DFT results

We ran MACE-MPA-0 (machine-learned potential) on TiSiO4 [I41md] (remark: without LO-TO splitting) and found that its maximum zone-center phonon frequency (no LO-TO splitting) is 859 cm^-1.